Computed values

Q: What does r2SCAN+rVV10 give for vacancy-ordered double perovskite TiRb2Cl6?
A: The Rb RMS displacement per axis at 0 K is 0.058 angstrom, the Ti RMS displacement per axis at 0 K is 0.050 angstrom and the Cl RMS displacement per axis at 0 K is 0.064 angstrom.

Task: estimate the DFT (r2SCAN) result for Nb4Sr5O15 in P-3c1.
Answer: Sr RMS displacement per axis at 0 K 0.042 angstrom, Nb RMS displacement per axis at 0 K 0.032 angstrom and O RMS displacement per axis at 0 K 0.060 angstrom

Task: estimate the DFT (r2SCAN) result for PdScGe in P-62m.
Answer: Sc RMS displacement per axis at 0 K 0.047 angstrom, Pd RMS displacement per axis at 0 K 0.040 angstrom and Ge RMS displacement per axis at 0 K 0.040 angstrom

Q: What does DFT (r2SCAN) give for CdPd2Dy2 in P4/mbm?
A: The Dy RMS displacement per axis at 0 K is 0.037 angstrom, the Pd RMS displacement per axis at 0 K is 0.043 angstrom and the Cd RMS displacement per axis at 0 K is 0.045 angstrom.

Task: estimate the DFT (r2SCAN) result for CuGa5S8 in P-42m.
Answer: Cu RMS displacement per axis at 0 K 0.053 angstrom, Ga RMS displacement per axis at 0 K 0.043 angstrom and S RMS displacement per axis at 0 K 0.051 angstrom

Q: What does r2SCAN+rVV10 give for CuBaS3 in P21?
A: The Ba RMS displacement per axis at 0 K is 0.043 angstrom, the Cu RMS displacement per axis at 0 K is 0.051 angstrom and the S RMS displacement per axis at 0 K is 0.057 angstrom.

Task: estimate the DFT (r2SCAN) result for Cs2NaAgF6 in Fm-3m.
Answer: Cs RMS displacement per axis at 0 K 0.044 angstrom, Na RMS displacement per axis at 0 K 0.066 angstrom, Ag RMS displacement per axis at 0 K 0.037 angstrom and F RMS displacement per axis at 0 K 0.070 angstrom

Q: What does r2SCAN+rVV10 give for Dy(OH)2Cl in P21/m?
A: The Dy RMS displacement per axis at 0 K is 0.033 angstrom, the O RMS displacement per axis at 0 K is 0.057 angstrom, the H RMS displacement per axis at 0 K is 0.139 angstrom and the Cl RMS displacement per axis at 0 K is 0.057 angstrom.

Q: What does r2SCAN+rVV10 give for ScSiTe3 in P-31m?
A: The Sc RMS displacement per axis at 0 K is 0.050 angstrom, the Si RMS displacement per axis at 0 K is 0.051 angstrom and the Te RMS displacement per axis at 0 K is 0.041 angstrom.

Q: What does DFT (r2SCAN) give for GaCr5Se8 in F-43m?
A: The Ga RMS displacement per axis at 0 K is 0.043 angstrom, the Cr RMS displacement per axis at 0 K is 0.044 angstrom and the Se RMS displacement per axis at 0 K is 0.041 angstrom.

Task: estimate the DFT (r2SCAN) result for Mn2LaGe2 in I4/mmm.
Answer: La RMS displacement per axis at 0 K 0.035 angstrom, Mn RMS displacement per axis at 0 K 0.045 angstrom and Ge RMS displacement per axis at 0 K 0.041 angstrom

Task: estimate the r2SCAN+U result for RuFeSr4O8 in Cmmm.
Answer: Sr RMS displacement per axis at 0 K 0.040 angstrom, Fe RMS displacement per axis at 0 K 0.038 angstrom, Ru RMS displacement per axis at 0 K 0.029 angstrom and O RMS displacement per axis at 0 K 0.061 angstrom

Q: What does r2SCAN+rVV10 give for InGeSe3 in P-31m?
A: The In RMS displacement per axis at 0 K is 0.043 angstrom, the Ge RMS displacement per axis at 0 K is 0.042 angstrom and the Se RMS displacement per axis at 0 K is 0.044 angstrom.

Q: What does r2SCAN+rVV10 give for HgZn3Te4 in Pmn21?
A: The Hg RMS displacement per axis at 0 K is 0.044 angstrom, the Zn RMS displacement per axis at 0 K is 0.051 angstrom and the Te RMS displacement per axis at 0 K is 0.040 angstrom.

Q: What does DFT (r2SCAN) give for ZnBaO2 in Pnma?
A: The Ba RMS displacement per axis at 0 K is 0.037 angstrom, the Zn RMS displacement per axis at 0 K is 0.045 angstrom and the O RMS displacement per axis at 0 K is 0.060 angstrom.

Q: What does r2SCAN+U give for FeAgO4 in P-1?
A: The Ag RMS displacement per axis at 0 K is 0.037 angstrom, the Fe RMS displacement per axis at 0 K is 0.040 angstrom and the O RMS displacement per axis at 0 K is 0.062 angstrom.

Task: estimate the DFT (r2SCAN) result for Cs2CO3 in P21/c.
Answer: Cs RMS displacement per axis at 0 K 0.051 angstrom, C RMS displacement per axis at 0 K 0.062 angstrom and O RMS displacement per axis at 0 K 0.083 angstrom

Task: estimate the DFT (r2SCAN) result for PtCaF6 in P-31c.
Answer: Ca RMS displacement per axis at 0 K 0.052 angstrom, Pt RMS displacement per axis at 0 K 0.033 angstrom and F RMS displacement per axis at 0 K 0.069 angstrom

Q: What does r2SCAN+U give for MnBaP2O7 in P21/c?
A: The Ba RMS displacement per axis at 0 K is 0.038 angstrom, the Mn RMS displacement per axis at 0 K is 0.046 angstrom, the P RMS displacement per axis at 0 K is 0.042 angstrom and the O RMS displacement per axis at 0 K is 0.062 angstrom.

Task: estimate the r2SCAN+U+rVV10 result for CdI2-type VCl2 in P-3m1.
Answer: V RMS displacement per axis at 0 K 0.047 angstrom and Cl RMS displacement per axis at 0 K 0.054 angstrom

Task: estimate the DFT (r2SCAN) result for Mg3ZnO4 in P-43m.
Answer: Mg RMS displacement per axis at 0 K 0.049 angstrom, Zn RMS displacement per axis at 0 K 0.042 angstrom and O RMS displacement per axis at 0 K 0.054 angstrom

Q: What does DFT (r2SCAN) give for CuMg3Sn2S8 in Imm2?
A: The Cu RMS displacement per axis at 0 K is 0.051 angstrom, the Mg RMS displacement per axis at 0 K is 0.059 angstrom, the Sn RMS displacement per axis at 0 K is 0.039 angstrom and the S RMS displacement per axis at 0 K is 0.052 angstrom.

Task: estimate the r2SCAN+U result for cryolite-type CrNa3F6.
Answer: Na RMS displacement per axis at 0 K 0.067 angstrom, Cr RMS displacement per axis at 0 K 0.040 angstrom and F RMS displacement per axis at 0 K 0.067 angstrom

Task: estimate the DFT (r2SCAN) result for PbTcO3 in Fd-3m.
Answer: Pb RMS displacement per axis at 0 K 0.039 angstrom, Tc RMS displacement per axis at 0 K 0.030 angstrom and O RMS displacement per axis at 0 K 0.057 angstrom